Hf5C2N3 (C2/m), O substituting for C, 1 in 6 by r²SCAN (remark: doubtful) => substitutional energy -3.06 eV
GeSi7Ta2W2 (Cm, No. 8), Al replacing Ge (Al_Ge), 1 of 4 replaced by PET-OMat-S (machine-learned potential) => substitutional energy 0.00 eV
Ge4SSnTe4 (Cm, No. 8), Se replacing Te (Se_Te) (site 2 of 4), 1 of 12 replaced by LDA (remark: doubtful: it includes the strain energy of another functional's geometry) => substitutional energy -0.23 eV
Mg4InSb (R-3m), Ga substituting for Sb, 1 in 4 by LDA => substitutional energy 0.38 eV